Calculated properties

compound	space group	theory	wavenumber of the most intense infrared band [cm⁻¹]	intensity of the strongest infrared line [km/mol]	total infrared absorption intensity [km/mol]	highest polar longitudinal optical phonon frequency [cm⁻¹]
As1 Ca4 O1 P1	I4mm, tetragonal	r²SCAN	445	1276	4576	487